TaPtS4 (tantalum platinum sulfide) (P2/m, No. 10), at the lattice parameters of TaPtSe4; DFT (r2SCAN); N(E) within ~0.2 eV of E_F: 0.515 states/eV per atom
LiHfIrGe (F-43m); DFT-LDA; Hill-averaged Poisson ratio: 0.305; longitudinal wave velocity of the polycrystalline aggregate: 4.701 km s⁻¹; S-wave velocity of the polycrystalline material: 2.488 km s⁻¹; θ_D from the mean sound velocity: 339.3 K
ordered Cd0.6Hg0.4S (Imm2, No. 44), (001) biaxial strain, ε = -0.75%; DFT (r2SCAN); calculated min. direct gap: 0.676 eV
Ba2CdP2 (barium cadmium phosphide) (Cmc21, No. 36); PET-MAD-S 1.6 (machine-learned potential); formation enthalpy: -1.1 eV atom⁻¹
C6H6AlIO2 (P-1, No. 2); HSE06+D3; calculated min. direct gap: 4.215 eV
Mg2ZrTaN4 (magnesium zirconium tantalum nitride) (Imma, No. 74), 62% unlike-species pairs, Imma ordering; DFT (r2SCAN); formation enthalpy: -1.4 eV atom⁻¹
intermetallic Ni3CuAl3 (R3m, No. 160); SevenNet-0 (machine-learned potential) (remark: without LO-TO splitting); highest optical phonon frequency at Γ: 421 1/cm
intermetallic TaCo (R-3m, No. 166); rSCAN (remark: doubtful: it includes the strain energy of another functional's geometry); energy difference ΔE with respect to the Pnma phase: 395.7 meV/atom
Hf2ZrSnO8 (hafnium zirconium tin oxide) (P-42m, No. 111); PET-OMat-S (machine-learned potential); cell volume per atom: 11 Å^3/atom
Hg1 Se1 Sn2 Te2 (I4/mmm, No. 139); DFT (PBEsol) (remark: without LO-TO splitting); highest optical phonon frequency at Γ: 142 1/cm
V2WO8 (vanadium tungsten oxide) (Cmm2, No. 35); DFT (r2SCAN); conduction-band effective mass: 0.83 m_e
TaCo2B4 (tantalum cobalt boride) (Immm, No. 71); DFT (r2SCAN); lattice parameter a: 3.027 Å; b: 3.120 Å; unit-cell parameter c: 12.37 Å; density ρ: 9.722 g cm⁻³; avg. NN distance r_NN: 1.929 Å
WMoPt2 (P4/mmm); DFT (r2SCAN); N(E) within ~0.2 eV of E_F: 0.735 states/eV per atom; mean magnitude of the group velocity on the Fermi surface: 4.534 10⁵ m/s; modulus of rigidity (Hill average): 153.4 GPa; Young's modulus (Voigt–Reuss–Hill average): 394.4 GPa; elastic stiffness c12: 80.14 GPa; elastic stiffness c13: 208.9 GPa
intermetallic Ti2WAl (P4/mmm, No. 123); hybrid DFT (HSE06); cell volume per atom: 16 Å^3/atom
Sb1 Se2 (C2/m, No. 12); PBEsol+D3(BJ); cell volume per atom: 24 Å^3/atom
Rb4IrO4 (rubidium iridium oxide) (C2/m, No. 12); DFT (r2SCAN); cell volume per atom: 22 Å^3/atom